compound & symmetry & method & result \\
\hline
IrTi$_{2}$ & Cmcm & r2SCAN & DOS at E$_{F}$ 0.60 per eV per atom \\
AlNi$_{2}$Si & P6$_{3}$/mmc & r2SCAN & ratio of absorption cross-section to particle volume for a small sphere suspended in water at wavelengths of 400 to 700 nm 17 μm²/μm³; ratio of absorption cross-section to particle volume for a small sphere suspended in water at wavelengths of 700 to 1350 nm 7.8 μm²/μm³ \\
Ta2Ru5As & Pbam & r2SCAN & CIE L* 79; color coordinate a* 1; yellowness (b*) -3; chroma (C*$_{ab}$) 3 \\
Ti$_{2}$CsCl$_{7}$ & P2/c & r²SCAN+U+rVV10 shifted to the HSE06 gap & refractive index (589 nm, 27° from c) 1.87; refractive index along the b axis at 589 nm 1.90; 589 nm refractive index along an indicatrix axis inclined at 25° to a 1.99 \\
SnBaSiS$_{4}$ & P2$_{1}$/m & r²SCAN+rVV10 & principal component of the electric field gradient at the silicon site 1.06 ×10²¹ V/m²; Si quadrupolar asymmetry parameter η$_{Q}$ 0.11 \\
LaCe$_{2}$PbSn$_{6}$ & Cmmm, #65 & r2SCAN & magnetic moment 0.0 μB/atom \\
Li$_{2}$VO$_{8}$P$_{2}$ & P2$_{1}$/c & r²SCAN+U & m$_{h}$* (∥ c) 6.7 m0 \\
SnIr$_{4}$La$_{2}$As$_{3}$ & P-4m2 & r2SCAN & worst-axis resistivity scaling figure of merit ρ$_{0}$ × λ 17.5 ×10⁻¹⁶ Ω m² \\
Sn$_{3}$Pd$_{2}$Ce & Pbcm & r2SCAN & electron occupation of the 5d subshell per cerium atom 2.1; occupied Ce 5d band center relative to the Fermi level -2.34 eV; electron occupation of the 4f subshell per cerium atom 1.2; occupied Ce 4f band center relative to the Fermi level -0.44 eV; electron occupation of the 4d subshell per palladium atom 9.3; occupied Pd 4d band center relative to the Fermi level -3.56 eV \\
bismuth telluride bromide & P3m1 & r²SCAN+rVV10 & principal component of the electric field gradient at the bismuth site 2.87 ×10²¹ V/m²; Bi quadrupolar asymmetry parameter η$_{Q}$ 0.00; Bi quadrupolar coupling constant C$_{Q}$ (absolute value) 29.3 MHz; highest nuclear quadrupole resonance frequency of bismuth 4.89 MHz; principal component of the electric field gradient at the tellurium site -5.09 ×10²¹ V/m²; Te quadrupolar asymmetry parameter η$_{Q}$ 0.00 \\
Mo$_{2}$InCuO$_{8}$ & C2/c & r2SCAN & In quadrupolar coupling constant C$_{Q}$ (absolute value) 92.6 MHz; highest nuclear quadrupole resonance frequency of indium 14.9 MHz; principal component of the electric field gradient at the molybdenum site 7.54 ×10²¹ V/m²; Mo quadrupolar asymmetry parameter η$_{Q}$ 0.88; Mo quadrupolar coupling constant C$_{Q}$ (absolute value) 4.01 MHz; highest nuclear quadrupole resonance frequency of molybdenum 1.08 MHz \\
BaLaAuTe3 & P21/m & r²SCAN+rVV10 & mean Bader charge on barium atoms 1.41 e; mean Bader charge on lanthanum atoms 1.73 e; mean Bader charge on gold atoms -0.32 e; mean Bader charge on tellurium atoms -0.94 e \\
Y3Mg3PdCuZn & P-6 & r2SCAN & average Bader volume of Y 18.1 Å³; average Bader volume of Mg 9.1 Å³; average Bader volume of Pd 38.5 Å³; average Bader volume of Cu 40.0 Å³; average Bader volume of Zn 36.9 Å³ \\
CuBi$_{2}$SbSe$_{5}$ & Cmc2$_{1}$ & r²SCAN+rVV10 & average Bader volume of Bi 25.4 Å³; average Bader volume of Cu 14.7 Å³; average Bader volume of Sb 22.3 Å³; average Bader volume of Se 29.0 Å³ \\
BaCaSn4 & F-43m & r2SCAN & electron occupation of the 5p subshell per barium atom 6.0; occupied Ba 5p band center relative to the Fermi level -14.20 eV; electron occupation of the 5s subshell per tin atom 1.6; occupied Sn 5s band center relative to the Fermi level -6.87 eV; electron occupation of the 5p subshell per tin atom 2.9; occupied Sn 5p band center relative to the Fermi level -2.82 eV \\
RbMo3S3 & P63/m & r2SCAN & ΔE$_{f}$ -1.0 eV atom⁻¹ \\
Sc3AuC & Imma & r2SCAN & ΔE$_{f}$ -0.8 eV atom⁻¹ \\
SrCuCmS3 & Cmcm & r2SCAN & E above hull 0.0 meV per atom; atomisation energy per atom 4.93 eV atom⁻¹; mass per unit volume 6.07 g cm⁻³; total magnetic moment 0.00 μB per formula unit; formation energy per atom including spin-orbit coupling -1.868 eV atom⁻¹ \\
Ca5Ni2As & I4/mcm & r2SCAN & mean Bader charge on calcium atoms 1.25 e; mean Bader charge on nickel atoms -1.97 e; mean Bader charge on arsenic atoms -2.29 e \\
MgPbCsCl$_{6}$ & P312 & r²SCAN+rVV10 shifted to the HSE06 gap & n(0) 1.85; electronic part of the relative permittivity (ε$_{el}$) 3.42; real part of the complex refractive index at 589 nm 2.21; optical birefringence (λ → ∞) 0.062; refractive-index anisotropy at 589 nm 0.359; lowest photon energy with direct absorption coefficient α$_{dir}$ ≥ 1 μm⁻¹ 0.92 eV \\
UIn$_{2}$SrBr$_{8}$ & P-1 & r²SCAN+U shifted to the HSE06 gap & 589 nm refractive index along an indicatrix axis inclined at 36° to a 1.92; refractive index (589 nm, 6° from c) 1.99; index of refraction at 589 nm along a principal axis tilted 45° from b 2.14 \\
NaI·H$_{2}$O & Pmma & r²SCAN + spin-orbit coupling & VB spin splitting 0.00 meV; VB spin-splitting coefficient α 0.00 eV Å; conduction-electron spin splitting 0.00 meV; conduction-band spin-splitting constant α 0.00 eV Å \\
Al$_{6}$PtNi$_{5}$ & Cmmm & r2SCAN & volume 12 Å3/atom \\
RbTiSbO4 & P21/m & r2SCAN & energy separation between the two highest valence bands 0.48 eV \\